{"formula": "CNNbTi", "sg": "I4₁md", "xc": "r²SCAN+SOC", "density of states within about 0.4 eV of the Fermi energy [states/eV per atom]": 0.331}
{"formula": "AgZnGaTe3", "sg": "Cm", "xc": "DFT-PBEsol", "enthalpy of formation [eV atom⁻¹]": -0.27}